Calculated properties

crystal	symmetry	method	mean electron mass [m_e]
boyleite (ZnSO$_4$·4H$_2$O)	-	r²SCAN+rVV10	0.49
trigonal CsKPdF$_6$	P3m1	r2SCAN	8.70
Pa2O2SeS2	R-3m	r²SCAN+rVV10	4.50
monoclinic thallium iron trichloride (TlFeCl$_3$)	C2/c	r²SCAN+U+rVV10	25.00
monoclinic MgV$_2$O$_2$F$_6$	C2	r²SCAN+U	4.70
triclinic C$_{14}$H$_{34}$B$_{18}$CoOS$_4$	P1	r²SCAN+rVV10	5.40
LiN3	C2/m	r2SCAN	1.40
α-beryllium dihydride	Ibam	r2SCAN	0.55
tetragonal Rb$_2$ReOCl$_5$	I4mm	r²SCAN+rVV10	3.70
RbLaTe4	P4/nbm	r²SCAN+rVV10	0.53
alpha-SrCN2	Pnma	r2SCAN	0.66
orthorhombic K$_2$RuONI$_5$	Pnma	r²SCAN+rVV10	0.92